Computed values

* orthorhombic Ti5NbHf2Si8 (Pmm2), (010) in-plane biaxial strain of +2.4%: r2SCAN+SOC mean density of states in a window of roughly ±0.4 eV centred on EF 0.516 states/eV per atom
* C5Si7 (P3m1): TPSS mean density of states in a window of roughly ±0.4 eV centred on EF 0.176 states/eV per atom
* tetragonal NiCo7Fe8 (P4/mmm): GGA-PBE mean density of states in a window of roughly ±0.4 eV centred on EF 0.823 states/eV per atom, spin polarization near the Fermi level -64.06 %, largest local spin magnetic moment μ_spin 2.765 μ_B
* orthorhombic AlFe2 (Cmmm): GGA-PBEsol mean density of states in a window of roughly ±0.4 eV centred on EF 0.873 states/eV per atom, largest local spin magnetic moment μ_spin 1.831 μ_B
* trigonal Pb3Si3C4Ge2 (P3m1), uniaxially strained by -1% along [1-100]: GGA-PBE mean density of states in a window of roughly ±0.4 eV centred on EF 0.178 states/eV per atom
* rhombohedral Sn3MoS8 (R-3m), (0001) in-plane biaxial strain of +2.4%: PW91 mean density of states in a window of roughly ±0.4 eV centred on EF 0.480 states/eV per atom
* monoclinic Mo3TaS5Te3 (Pm): r2SCAN+D3(BJ) mean density of states in a window of roughly ±0.4 eV centred on EF 0.291 states/eV per atom
* hexagonal MoTaN2 (P-6): PBE+rVV10L mean density of states in a window of roughly ±0.4 eV centred on EF 0.518 states/eV per atom
* monoclinic Pd3Pt5Si8 (Pm), pressurized to 3 GPa: GGA-PBEsol mean density of states in a window of roughly ±0.4 eV centred on EF 0.249 states/eV per atom
* orthorhombic ReMo3S8 (Pmm2), ε_biax = -3% in the (010) plane, all other strains zero: r2SCAN+D3(BJ) mean density of states in a window of roughly ±0.4 eV centred on EF 0.216 states/eV per atom, total energy per atom referenced to zero strain 26.55 meV per atom, ⟨σ∥⟩ (tension positive) -8.336 GPa
* CoNiSi4 (R-3m), -1.6% uniaxial strain along [0001]: GGA-PBE mean density of states in a window of roughly ±0.4 eV centred on EF 0.216 states/eV per atom, total energy per atom referenced to zero strain 2.933 meV per atom, σ (uniaxial, tension positive) -4.457 GPa
* HfNbO4 (P21): GGA-PBE (remark: doubtful) mean density of states in a window of roughly ±0.4 eV centred on EF 0.412 states/eV per atom
* TaW5N6 (Cm): PW91 mean density of states in a window of roughly ±0.4 eV centred on EF 0.479 states/eV per atom
* TaTi3Te8 (P-3m1): PBE+D3(BJ) mean density of states in a window of roughly ±0.4 eV centred on EF 0.529 states/eV per atom
* trigonal Ga3B3N5As (P3m1), pressurized to 0.5 GPa: r2SCAN+rVV10 mean density of states in a window of roughly ±0.4 eV centred on EF 0.109 states/eV per atom
* orthorhombic Mo3NbS8 (Pmm2): optB86b-vdW (remark: doubtful) mean density of states in a window of roughly ±0.4 eV centred on EF 0.239 states/eV per atom
* In2Al4As4BiP (P3m1), at 1.5 GPa: GGA-PBEsol mean density of states in a window of roughly ±0.4 eV centred on EF 0.160 states/eV per atom
* trigonal Pb2Ge5Si5 (P3m1), (0001) in-plane biaxial strain of +0.8%: LAK mean density of states in a window of roughly ±0.4 eV centred on EF 0.052 states/eV per atom
* monoclinic Te (C2/m), pressurized to 1 GPa: PBEsol+SOC (remark: doubtful: the k-mesh, or the interpolation on it, may be too coarse) mean density of states in a window of roughly ±0.4 eV centred on EF 0.485 states/eV per atom
* Cu2NiO3 (P42/mmc), +1.2% uniaxial strain along [110]: AM05 mean density of states in a window of roughly ±0.4 eV centred on EF 0.629 states/eV per atom
* hexagonal GaZnNi8La2 (P-6m2): GGA-PBEsol mean density of states in a window of roughly ±0.4 eV centred on EF 0.722 states/eV per atom
* Fe3NiB2 (Cmcm), +2% biaxial strain in the (001) plane: LDA mean density of states in a window of roughly ±0.4 eV centred on EF 0.707 states/eV per atom, spin polarization near the Fermi level -23.40 %, largest local spin magnetic moment μ_spin 2.274 μ_B
* Cr3Hf2ZrN6 (Amm2): GGA-PBEsol mean density of states in a window of roughly ±0.4 eV centred on EF 0.340 states/eV per atom, spin polarization near the Fermi level 5.99 %, largest local spin magnetic moment μ_spin 2.549 μ_B
* orthorhombic Al3TaLaCa3O12 (Amm2): r²SCAN mean density of states in a window of roughly ±0.4 eV centred on EF 0.240 states/eV per atom
* monoclinic TaSiC2 (Pm), under uniaxial strain of -2.25% in the [001] direction, other dimensions fixed: rev-vdW-DF2 mean density of states in a window of roughly ±0.4 eV centred on EF 0.331 states/eV per atom
* monoclinic Ti7ZrN8 (P2/m): LAK mean density of states in a window of roughly ±0.4 eV centred on EF 0.385 states/eV per atom
* orthorhombic AlB7P8 (Imm2), pressurized to 1.5 GPa: optB88-vdW mean density of states in a window of roughly ±0.4 eV centred on EF 0.051 states/eV per atom
* trigonal GaB5N5Sb (P3m1): r²SCAN mean density of states in a window of roughly ±0.4 eV centred on EF 0.259 states/eV per atom
* ZrHfSi4 (C2/m), on the lattice of ZrTiSi4: GGA-PBEsol mean density of states in a window of roughly ±0.4 eV centred on EF 0.249 states/eV per atom
* orthorhombic MnPt2Fe (Pmmm), uniaxially strained by -3% along [010]: LAK mean density of states in a window of roughly ±0.4 eV centred on EF 0.400 states/eV per atom, largest local spin magnetic moment μ_spin 3.911 μ_B
* hexagonal SnTlIn2Ti12 (P-6m2), uniaxially strained by +2.25% along [0001]: GGA-PBE mean density of states in a window of roughly ±0.4 eV centred on EF 1.204 states/eV per atom
* orthorhombic Al5Ag (Pmmn), pressurized to 1.5 GPa: GGA-PBEsol mean density of states in a window of roughly ±0.4 eV centred on EF 0.396 states/eV per atom